DFT results

hybrid DFT (HSE06) gives PtAuCuIn intermetallic (space group #22) a calculated band gap of 0.00 eV. HSEsol+SOC gives tantalum niobium vanadium nitride (TaNb₂VN₄) (space group #25) a density of states within about 0.2 eV of the Fermi level of 0.031 states/eV per atom. hybrid DFT (HSE06) predicts that Au₂SbSe (space group #8) has a calculated band gap of 0.00 eV. DFT-PBEsol gives PbSiS₂Se₂ (space group #5) (remark: doubtful: the gap is so narrow that the bands may be inverted) an electron effective mass of 0.40 electron masses. rVV10 gives GaInSe₂Te (space group #8) (-2.25% biaxial strain in the (001) plane, other dimensions held) a lowest optical phonon at the zone centre (negative if imaginary) of 10.18 cm⁻¹. PET-MAD-S 1.6+D3(BJ) (machine-learned potential) gives magnesium silver antimonide (Mg₂AgSb) (space group #225) a formation energy of -0.15 eV per atom. DFT-PBEsol predicts that YCu2Al3 (space group P6/mmm) has a formation energy of -0.45 eV per atom. DFT (r2SCAN) gives potassium lithium sulfide (KLiS) (space group #187) a calculated smallest direct gap of 3.161 eV. hybrid DFT (HSE06) gives CaCo2Ge2 (space group I4/mmm) a density of states within about 0.2 eV of the Fermi level of 0.223 states/eV per atom. LDA (VWN) gives Sc₂ZrIn intermetallic (space group #123) a density of states within about 0.2 eV of the Fermi level of 1.018 states/eV per atom and a mean Fermi velocity of 2.788 10⁵ m/s. HSE06+BSE gives Fr2CsK3Br6 (space group C2/m) a refractive index at 589 nm with excitons of 1.806. DFT (r2SCAN) gives indium selenide (In₂Se₅) (space group #87) a lattice constant a of 7.470 Å, a lattice constant c of 7.045 Å, a density of 5.276 g/cm³ and a mean distance to the nearest neighbour of 2.635 Å. DFT-PBEsol gives AgSn₂ intermetallic (space group #140) a density of 8.328 g/cm³, a mean distance to the nearest neighbour of 2.944 Å, a lattice constant a of 6.932 Å, a lattice constant c of 5.731 Å and a mean distance from the Sn site to its 15 nearest neighbours of 3.399 Å. GW (G0W0@r²SCAN) gives Mg₂Zn₂SeTe₃ (space group #160) (+2% uniaxial strain along [11-20], other dimensions held) a calculated smallest direct gap of 2.671 eV. r²SCAN+D3(BJ) predicts that titanium niobium sulfide (TiNb₃S₈) (space group #12) has a lowest optical phonon at the zone centre (negative if imaginary) of 108.6 cm⁻¹. DFT (r2SCAN) predicts that CaNi2Ga (space group R-3m) has a formation energy of -0.37 eV per atom. MACE-MPA-0 (machine-learned potential) predicts that MgHgSn2P4 (space group I-4) has a volume of 25.6 Å³ per atom. AK13 predicts that AlCa₃O₄F (space group #140) (remark: doubtful) has a hole mass (harmonic mean over directions) of 2.154 m_e. DFT-PBEsol predicts that PbGe₃Se₂Te₂ (space group #8) has a volume of 25.8 Å³ per atom. DFT (r2SCAN) gives CaF2 (space group Fm-3m) a lowest optical phonon at the zone centre (negative if imaginary) of 262.3 cm⁻¹, a mean lattice thermal conductivity at 300 K of 10.98 W/(m K) and a mean lattice thermal conductivity at 300 K with a single isotope of each element of 11.04 W/(m K). Experiment gives it a thermal conductivity of 9.71 W/(m K) (fluorite). PET-OMat-S (machine-learned potential) predicts that LaPdCuZn (space group R3m) has a lowest optical phonon at the zone centre (negative if imaginary) of 85.35 cm⁻¹. hybrid DFT (HSE06) gives K₃RbSr₄Bi₄ intermetallic (space group #107) a density of 4.108 g/cm³, a mean distance to the nearest neighbour of 3.444 Å, a lattice constant a of 8.068 Å, a lattice constant c of 17.26 Å, a mean distance from Rb to its nearest neighbour of 3.634 Å and a mean distance from K to its nearest neighbour of 3.573 Å. DFT (r2SCAN) gives Cu3AlNi2 (space group P3m1) (remark: doubtful) a magnetic moment of 0.11 μB per atom. DFT-PBEsol predicts that TiNiCuSi2 (space group I-4m2) has a resistivity times mean free path, ρλ (in the basal plane) of 13.33 10⁻¹⁶ Ω m², a resistivity times mean free path, ρλ (along c) of 14.45 10⁻¹⁶ Ω m², a Poisson's ratio (Hill average) of 0.323, a longitudinal speed of sound in a polycrystal of 6.686 km/s, a transverse speed of sound in a polycrystal of 3.421 km/s and an elastic Debye temperature of 486.5 K.